Simulation summary

At the r2SCAN+rVV10 level, KGdGeS$_4$ [P2$_1$, #4] shows a second-order elastic constant C$_{46}$ of 0.2 GPa. According to DFT (r2SCAN), Ni3Cu7 [C2/m] has a second-order elastic constant C$_{44}$ of 106 GPa, a second-order elastic constant C$_{55}$ of 43.1 GPa, a second-order elastic constant C$_{66}$ of 97.0 GPa, a second-order elastic constant C$_{15}$ of 26.4 GPa, a second-order elastic constant C$_{25}$ of 6.1 GPa and a second-order elastic constant C$_{35}$ of -29.8 GPa. At the DFT (r2SCAN) level, CaCu3Ga2 [P6/mmm] shows a second-order elastic constant C$_{11}$ of 131 GPa, a second-order elastic constant C$_{12}$ of 65.3 GPa, a second-order elastic constant C$_{13}$ of 65.9 GPa, a second-order elastic constant C$_{33}$ of 194 GPa and a second-order elastic constant C$_{44}$ of 57.4 GPa. According to DFT (r2SCAN), Au$_3$InAl [P2$_1$/m, #11] has a second-order elastic constant C$_{46}$ of -4.2 GPa. According to DFT (r2SCAN), Fe$_5$Co$_6$Al [Immm, #71] has a second-order elastic constant C$_{11}$ of 385 GPa, a second-order elastic constant C$_{12}$ of 143 GPa, a second-order elastic constant C$_{13}$ of 75.5 GPa, a second-order elastic constant C$_{22}$ of 314 GPa, a second-order elastic constant C$_{23}$ of 143 GPa and a second-order elastic constant C$_{33}$ of 382 GPa. According to DFT (r2SCAN), La$_2$NiSnN [P2$_1$/m, #11] has a second-order elastic constant C$_{44}$ of 41.6 GPa, a second-order elastic constant C$_{55}$ of 29.4 GPa, a second-order elastic constant C$_{66}$ of 35.0 GPa, a second-order elastic constant C$_{15}$ of 10.8 GPa, a second-order elastic constant C$_{25}$ of 2.4 GPa and a second-order elastic constant C$_{35}$ of -11.9 GPa. At the r2SCAN+rVV10 level, C$_{12}$H$_{12}$BiCl$_3$N$_2$ [P$\bar{1}$, #2] shows a second-order elastic constant C$_{44}$ of 1.5 GPa, a second-order elastic constant C$_{55}$ of 2.4 GPa, a second-order elastic constant C$_{66}$ of 30.8 GPa, a second-order elastic constant C$_{14}$ of 0.3 GPa, a second-order elastic constant C$_{15}$ of 0.7 GPa and a second-order elastic constant C$_{16}$ of 31.8 GPa. At the DFT (r2SCAN) level, EuGa2 [P6/mmm] shows a second-order elastic constant C$_{11}$ of 136 GPa, a second-order elastic constant C$_{12}$ of 31.7 GPa, a second-order elastic constant C$_{13}$ of 23.1 GPa, a second-order elastic constant C$_{33}$ of 66.7 GPa and a second-order elastic constant C$_{44}$ of 37.9 GPa. According to DFT (r2SCAN), Dy$_3$NS$_3$ [Pnma, #62] has a second-order elastic constant C$_{11}$ of 126 GPa, a second-order elastic constant C$_{12}$ of 44.9 GPa, a second-order elastic constant C$_{13}$ of 48.3 GPa, a second-order elastic constant C$_{22}$ of 166 GPa, a second-order elastic constant C$_{23}$ of 56.9 GPa and a second-order elastic constant C$_{33}$ of 97.9 GPa. At the DFT (r2SCAN) level, NiPdRhS$_4$ [Imma, #74] shows a second-order elastic constant C$_{11}$ of 158 GPa, a second-order elastic constant C$_{12}$ of 100 GPa, a second-order elastic constant C$_{13}$ of 103 GPa, a second-order elastic constant C$_{22}$ of 177 GPa, a second-order elastic constant C$_{23}$ of 104 GPa and a second-order elastic constant C$_{33}$ of 169 GPa. According to DFT (r2SCAN), MnNiAl$_2$ [P4/mmm, #123] has a second-order elastic constant C$_{11}$ of 239 GPa, a second-order elastic constant C$_{12}$ of 21.6 GPa, a second-order elastic constant C$_{13}$ of 116 GPa, a second-order elastic constant C$_{33}$ of 148 GPa, a second-order elastic constant C$_{44}$ of 133 GPa and a second-order elastic constant C$_{66}$ of 48.8 GPa. According to r2SCAN+rVV10, CdC$_2$O$_2$N$_2$H$_6$I$_2$ [P$\bar{1}$, #2] has a second-order elastic constant C$_{11}$ of 30.4 GPa, a second-order elastic constant C$_{12}$ of 10.9 GPa, a second-order elastic constant C$_{13}$ of 8.6 GPa, a second-order elastic constant C$_{22}$ of 20.5 GPa, a second-order elastic constant C$_{23}$ of 15.3 GPa and a second-order elastic constant C$_{33}$ of 39.0 GPa. According to DFT (r2SCAN), Sc8C3S4F [R-3m] has a second-order elastic constant C$_{11}$ of 233 GPa, a second-order elastic constant C$_{12}$ of 60.7 GPa, a second-order elastic constant C$_{13}$ of 65.2 GPa, a second-order elastic constant C$_{33}$ of 232 GPa, a second-order elastic constant C$_{44}$ of 94.0 GPa and a second-order elastic constant C$_{14}$ of -7.4 GPa. According to DFT (r2SCAN), YPd$_4$Al$_3$ [R$\bar{3}$m, #166] has a second-order elastic constant C$_{11}$ of 227 GPa, a second-order elastic constant C$_{12}$ of 97.8 GPa, a second-order elastic constant C$_{13}$ of 90.1 GPa, a second-order elastic constant C$_{33}$ of 133 GPa, a second-order elastic constant C$_{44}$ of 52.8 GPa and a second-order elastic constant C$_{14}$ of -5.8 GPa. According to DFT (r2SCAN), Mg$_3$In$_{12}$Sn [P4/mmm, #123] has a second-order elastic constant C$_{11}$ of 53.5 GPa, a second-order elastic constant C$_{12}$ of 39.1 GPa, a second-order elastic constant C$_{13}$ of 42.1 GPa, a second-order elastic constant C$_{33}$ of 49.1 GPa, a second-order elastic constant C$_{44}$ of 6.5 GPa and a second-order elastic constant C$_{66}$ of 10.3 GPa. At the DFT (r2SCAN) level, La$_2$BC$_2$ [C2/m, #12] (remark: elastically unstable) shows a second-order elastic constant C$_{46}$ of -4.1 GPa.